DFT results

Calculations on Ruddlesden–Popper Cl2Cs2I2Pb with DFT (r2SCAN) yield a density of 4.25 g/cm3 and a formation energy with respect to competing phases of -13 meV per atom.

Calculations on BaMn4O5 (Immm) with r²SCAN+U yield a ΔE_f of -2.13 eV/atom.

With DFT-PBE, we obtain for Be6N8Si3 (No. 115) a density of 2.56 g/cm3, a formation energy with respect to competing phases of 660 meV per atom, a cohesive energy (E_coh) of 5.10 eV/atom and a density of states at the Fermi level of 0.07 per eV per atom.

Calculations on Br4ILaRb2 (No. 166) with HSEsol yield a ΔE_f of -1.99 eV/atom.

With DFT (r2SCAN), we obtain for Lu3O12Sc4Tl (No. 6) a magnetization M of 0.00 Bohr magnetons per atom.

With r²SCAN+U, we obtain for F6NiTc (No. 148) a formation energy with respect to competing phases of -69 meV per atom.

With DFT (r2SCAN), we obtain for EuO3U (No. 62) a magnetization M of 1.80 Bohr magnetons per atom.

With DFT (r2SCAN), we obtain for Ni4P2Y (No. 136) a density of 7.19 g/cm3, a cohesive energy (E_coh) of 5.07 eV/atom and a density of states at the Fermi level of 0.72 per eV per atom.